Calculated properties

Task: estimate the HSE06 result for a-Si0.44Al0.4Ta0.16O1.88 (remark: a learned potential made the glass).
Answer: calculated band gap including tail states 5.103 eV

Task: estimate the r2SCAN+rVV10 result for a-Si0.36Al0.35Ti0.22P0.07O1.86 (remark: a learned potential made the glass).
Answer: electronic contribution to the dielectric constant 2.85 and zero-frequency dielectric constant 7.27

Task: estimate the r2SCAN+rVV10 result for a-Ge0.42Si0.14Te0.27Se0.17 (remark: a learned potential made the glass).
Answer: average Born effective charge of Ge 1.15 e, average Born effective charge of Se -1.92 e, average Born effective charge of Si 1.61 e and average Born effective charge of Te -1.40 e

Q: What does r2SCAN+rVV10 give for a-P0.05Se0.68S0.27 (remark: a learned potential made the glass; this method failed its lab check; its conductivities tend to be low)?
A: The AF thermal conductivity at 100 K is 0.113 W m-1 K-1, the AF thermal conductivity at 150 K is 0.117 W m-1 K-1, the AF thermal conductivity at 200 K is 0.119 W m-1 K-1, the AF thermal conductivity at 250 K is 0.120 W m-1 K-1, the AF thermal conductivity at 400 K is 0.121 W m-1 K-1 and the AF thermal conductivity at 500 K is 0.121 W m-1 K-1.